Calculated properties

Task: estimate the HSE06+D3(BJ) result for rhombohedral ZrTeFI (No. 160).
Answer: calculated electronic band gap 1.28 eV

Q: What does r2SCAN give for Ba2SnO2Se2 (P21/m)?
A: The calculated electronic band gap is 1.95 eV.

Task: estimate the rVV10 result for trigonal FeTaTe$_2$ (No. 156) (collinear up-up-down state).
Answer: calculated electronic band gap 0.00 eV

Q: What does LDA give for orthorhombic Cs2ZnSi (Cmcm, No. 63)?
A: The calculated electronic band gap is 0.59 eV.

Q: What does PBEsol+DMFT give for tetragonal Mo$_2$NbO$_6$ (No. 136) (-3% biaxial strain parallel to (100))?
A: The calculated electronic band gap is 0.00 eV.

Task: estimate the HSEsol result for a 2D form of TiOCl.
Answer: calculated electronic band gap 0.00 eV

Task: estimate the HSE06 result for triclinic AlGaSTeSe (No. 1) (P1 ordering, 43% unlike pairs).
Answer: calculated electronic band gap 2.85 eV

Q: What does DD-PBE0 give for tetragonal Sc$_2$MgGeN$_4$ (No. 121)?
A: The calculated electronic band gap is 4.01 eV.

Q: What does MS0 give for trigonal RhBaSbO$_6$ (No. 163) (cell parameters taken from BaRhBiO$_6$)?
A: The calculated electronic band gap is 0.55 eV.

Q: What does LDA give for γ-MgH2 (Pbcn)?
A: The calculated electronic band gap is 3.33 eV.

Task: estimate the PBEsol result for LaSrZn2Sn2 (P-3m1).
Answer: calculated electronic band gap 0.00 eV

Task: estimate the LDA result for tetragonal LiO$_2$ (No. 136).
Answer: calculated electronic band gap 0.00 eV

Q: What does HSE06 give for HgCoC4N4Se4 (I-4) (-0.8% biaxial strain in the (001) plane) (remark: doubtful: the k-points may have missed a band edge, or a crossing of bands)?
A: The calculated electronic band gap is 3.23 eV.

Task: estimate the r2SCAN result for anti-CdI2-type Ti2O (P-3m1) (-0.5% uniaxial strain along [0001]).
Answer: calculated electronic band gap 0.00 eV

Task: estimate the PBEsol result for AuAg8 (I4/mmm).
Answer: calculated electronic band gap 0.00 eV

Task: estimate the PBEsol result for trigonal BiPd$_2$Te$_3$ (No. 164).
Answer: calculated electronic band gap 0.00 eV